When a neutral C vacancy defect (site 5 of 5) in ZrHfAl4C5 (R3m) (33-atom cell, μi = μi(pure element)) is calculated with DFT (PBEsol) (remark: doubtful: it includes the strain energy of another functional's geometry), the E_f is 0.19 eV.